Calculated properties

Calculations on Zr$_3$Hf$_3$S$_2$Se$_{10}$ [Cm, no. 8] with r²SCAN+D3(BJ) yield an excess enthalpy over a mechanical mixture of P31m Zr$_3$SSe$_5$ and P31m Hf$_3$SSe$_5$ of 0.782 meV atom⁻¹.